Calculations on the gas-phase reaction Ni(CH3O)Cl + CH3OH → Ni(CH3O)2 + HCl with ωB97X-D3(BJ) yield a Ni-O distance (new bond in the first product) of 1.71 Å, a Ni-O Mayer bond order (new bond in the first product) of 1.00, a Hirshfeld charge on the Ni in the first product of 0.43 e, a H-Cl distance (new bond in the second product) of 1.28 Å and a H-Cl Mayer bond order (new bond in the second product) of 0.99.